Calculations on tetragonal Sn2NbTiAs2 (space group P4mm) ((001) biaxial strain, ε = +4.5%) with AM05 yield a density of electronic states g(E) within roughly 0.2 eV on either side of the Fermi level of 0.481 states/eV per atom.

Calculations on WInOBr4 (space group C2/m) with LDA (remark: doubtful: the average over energy may be far from the value at the Fermi level itself, and can even change the other way) yield a density of electronic states g(E) within roughly 0.2 eV on either side of the Fermi level of 0.710 states/eV per atom.

Calculations on orthorhombic ZnIn2N (space group Cmcm) (-1.5% uniaxial strain parallel to [100]) with r2SCAN yield a density of electronic states g(E) within roughly 0.2 eV on either side of the Fermi level of 0.196 states/eV per atom, a strain energy of 1.590 meV atom⁻¹ and a tension-positive uniaxial stress of -1.982 GPa.

Calculations on Cu2AuIn4 (space group C2/m) with AM05 yield a density of electronic states g(E) within roughly 0.2 eV on either side of the Fermi level of 0.370 states/eV per atom.

With MS-B86bl, we obtain for Y3Pd2Zn4 (space group C2/m) a density of electronic states g(E) within roughly 0.2 eV on either side of the Fermi level of 0.663 states/eV per atom.

With LDA, we obtain for cubic Al2U (space group Fd-3m) (+2.4% uniaxial strain parallel to [001]) a density of electronic states g(E) within roughly 0.2 eV on either side of the Fermi level of 1.861 states/eV per atom, an electron spin polarization in an energy window around EF of 25.12 %, a maximum spin magnetic moment on a single atom of 1.573 μB, a strain energy of 6.305 meV atom⁻¹ and a tension-positive uniaxial stress of 4.732 GPa.

With WC, we obtain for BaInSn4 (space group Immm) a density of electronic states g(E) within roughly 0.2 eV on either side of the Fermi level of 0.388 states/eV per atom.

Calculations on BaY2S2 (space group I4/mmm) with v2-sregTM yield a density of electronic states g(E) within roughly 0.2 eV on either side of the Fermi level of 0.860 states/eV per atom.